Calculated properties

| compound | space group | case | method | remark | principal component of A(¹⁷O) with the smallest absolute value [MHz] | ¹⁷O A-tensor eigenvalue of intermediate magnitude [MHz] | largest-magnitude principal value of the ¹⁷O hyperfine tensor [MHz] | core-polarization contribution to the ¹⁷O isotropic hyperfine coupling constant [MHz] |
|---|---|---|---|---|---|---|---|---|
| baddeleyite-type HfO₂ | - | S_O–Ca_Hf center, charge +1, spin 1/2, on the O site with 3 Hf at a mean 2.08 Å, about C1 symmetry, nucleus: O with 1 S at 2.09 Å and 3 Hf at 2.15 to 2.20 Å, 2.09 Å from the atom with the most spin | HSE | this charge is never the stable one | -16.6 | -17.5 | -136 | 33.5 |
| monoclinic ZrO₂ | - | point defect Pt_Zr, charge -1, spin 1/2, about C1 symmetry, nucleus: O with 1 Pt at 2.12 Å and 3 Zr at 2.16 to 2.31 Å, 2.12 Å from the atom with the most spin | HSE | this charge is never the stable one | -5.39 | -5.45 | -12.6 | 1.31 |
| alpha-Al₂O₃ | R3̄c | Zn_Al–Zn_Al center, charge +1, spin 3/2, about C1 symmetry, nucleus: O with 3 Al at 1.89 to 1.96 Å and 1 Zn at 2.14 Å, 2.48 Å from the atom with the most spin | HSE | the ground state is unsure | 10.9 | 11.3 | -57.9 | 19.5 |
| rutile GeO₂ | - | point defect Tc_Ge, charge +2, spin 1/2, about D2h symmetry, nucleus: O with 3 Ge at 1.87 to 1.92 Å, 4.4 Å from the atom with the most spin, mean of 8 alike | HSE | - | 0.00 | -0.13 | -1.40 | 0.21 |
| ordered Hf₀.₅Zr₀.₅O₂ | Pc | Sc_Hf–Al_Zr center, polar orthorhombic phase, Hf and Zr in alternate (001) planes, charge -1, spin 1/2, about C1 symmetry, nucleus: O with 2 Zr at 2.01 to 2.26 Å and 1 Hf at 2.13 Å, 2.63 Å from the atom with the most spin | HSE | this charge is never the stable one | -1.59 | -1.85 | -32.5 | 8.54 |
| quartz (SiO₂) | P3₂21 | Sn_Si–Ge_Si center, charge -1, spin 1/2, about C1 symmetry, nucleus: O with 1 Ge at 1.71 Å and 1 Sn at 2.08 Å, 2.08 Å from the atom with the most spin | HSE | a lower, rearranged state exists | -78.2 | -78.7 | -197 | 32.2 |
| hexagonal La₂O₃ | - | N_O–N_O center, charge +3, spin 1/2, on the O site with 4 La at a mean 2.39 Å and the O site with 4 La at a mean 2.39 Å, about Ci symmetry, nucleus: O with 6 La at 2.55 to 2.92 Å, 3.29 Å from the atom with the most spin, mean of 4 alike | HSE | - | -0.09 | -0.23 | -4.46 | 1.09 |
| hafnon (HfSiO₄) | - | point defect Sb_Hf, charge 0, spin 1/2, about D2d symmetry, nucleus: O with 1 Si at 1.62 Å, 1 Hf at 2.11 Å and 1 Sb at 2.31 Å, 2.31 Å from the atom with the most spin, mean of 4 alike | HSE | this charge is never the stable one | -12.8 | -12.8 | -39.8 | 7.03 |
| tetragonal SrTiO₃ | I4/mcm | point defect Ru_Ti, charge +2, spin 1, about C1 symmetry, nucleus: O with 1 Ru at 1.87 Å, 1 Ti at 2.12 Å and 3 Sr at 2.71 to 2.81 Å, 1.87 Å from the atom with the most spin | HSE | some of the distortion may be the host's own | 4.50 | 8.50 | -22.6 | 5.50 |
| beta-Ga₂O₃ | - | Li_Ga–F_O center, charge +1, spin 1, on the Ga site with 4 O at a mean 1.84 Å and the O site with 3 Ga at a mean 1.91 Å, about Cs symmetry, nucleus: O with 2 Ga at 1.89 to 2.01 Å and 1 Li at 1.93 Å, with the most spin, mean of 2 alike | HSE | - | 31.6 | 32.7 | -156 | 53.5 |
| wurtzite ZnO | P63mc | Ag on Zn's site next to N on O's site, charge 0, spin 1, about C1 symmetry, nucleus: O with 3 Zn at 1.95 to 1.96 Å and 1 Ag at 2.15 Å, 3.57 Å from the atom with the most spin | HSE | the ground state is unsure | -1.14 | -5.07 | -26.8 | 8.29 |
| periclase (MgO) | - | point defect Cr_Mg, charge 0, spin 2, about D4h symmetry, nucleus: O with 5 Mg at 2.05 to 2.11 Å and 1 Cr at 2.17 Å, 2.17 Å from the atom with the most spin, mean of 4 alike | HSE | - | -7.92 | -8.21 | -9.81 | 0.95 |
| C-type Y₂O₃ | - | Oᵢ–Ge_Y center, charge +2, spin 1/2, on the Y site with 6 O at a mean 2.28 Å, about C1 symmetry, nucleus: O with 3 Y at 2.26 to 2.35 Å and 1 O at 2.58 Å, with the most spin | HSE | - | 79.8 | 81.2 | -288 | 105 |